DFT results

* MoW2 [Cmmm], neutral W vacancy (next to 4 Mo and 4 W), 24-atom cell, W-rich growth conditions: DFT-PBEsol defect formation enthalpy ΔHf 3.51 eV
* Al2Ga2BN5 [Imm2], substitutional Si impurity at the N site (site 1 of 5), 10% Si substitution: DFT (LDA) (remark: doubtful) M_tot per cell 0.216 Bohr magnetons, max. atomic spin moment ms 0.105 Bohr magnetons
* Ca2Y4AlGaO2 [I4/mmm]: HISS incompressibility 81 GPa
* Ni4Pt3Co2Fe3 [Pm]: PBEsol+DMFT max. long-lived d moment (PM state) 2.587 Bohr magnetons, maximum instantaneous local moment of a d shell 2.806 Bohr magnetons
* ordered Ga0.125Al0.875P [P3m1], neutral interstitial Li atom, 48-atom simulation cell, with respect to the elemental phases: SevenNet-l3i5 (machine-learned potential) defect formation enthalpy ΔHf -0.59 eV
* Hf2CSe [R3m], substitutional Sn impurity at the Hf site (site 1 of 2), 1 out of 14: DFT-PBEsol ΔE_sub 5.04 eV
* wolframite-type nickel molybdate [P2/c], substitutional Fe impurity at the Ni site, 1 out of 4: PBEsol+SOC (remark: not the ground state) M_tot per cell 9.986 Bohr magnetons, max. atomic spin moment ms 3.729 Bohr magnetons, largest orbital moment magnitude on any atom 0.143 Bohr magnetons
* Sn2Mg2Sr [P4/nmm], neutral Mg vacancy (4-fold site), 30 atoms/cell: DFT-PBEsol electronic density of states near the Fermi level (within about 0.4 eV) 0.323 states/eV per atom
* RhMgSr2O6 [I4/m], neutral Sr vacancy, 30 atoms/cell: HSEsol (remark: not the ground state) M_tot per cell 11 Bohr magnetons, max. atomic spin moment ms 1.424 Bohr magnetons
* Zn2BeSSe2 [Imm2]: hybrid DFT (HSE06) calculated min. direct gap 3.130 eV
* YTe2 [P4/nmm], neutral Te-on-Y antisite, 24 atoms/cell: DFT (r2SCAN) (remark: doubtful: the cell's symmetry or starting geometry may have kept it from a lower structure) electronic density of states near the Fermi level (within about 0.4 eV) 0.310 states/eV per atom
* Cu2CdSiS2Te2 [Fmm2], (110) surface, 5.8 Å film: DFT (r2SCAN) calculated band gap 1.11 eV
* Zn4NiPtScLa [Amm2]: mBEEF (remark: doubtful: it includes the strain energy of another functional's geometry) ΔHf -0.55 eV per atom
* Al3Sc2Ge2, film with its surfaces parallel to the (100) planes, thickness ≈ 10 Å, indices referred to the ordered cell, In substituted for the outermost Al: DFT (r2SCAN) WF 4.13 eV
* RuAsO4 [I41md], neutral Ru vacancy, 24-atom cell: WC electronic density of states near the Fermi level (within about 0.4 eV) 0.380 states/eV per atom
* TiHf2NbO8 [P1], neutral Hf vacancy (site 2 of 2), 36-atom cell: DFT-PBEsol electronic density of states near the Fermi level (within about 0.4 eV) 0.041 states/eV per atom, spin polarisation near the Fermi level -29.54 %, M_tot per cell 1 Bohr magnetons, max. atomic spin moment ms 0.536 Bohr magnetons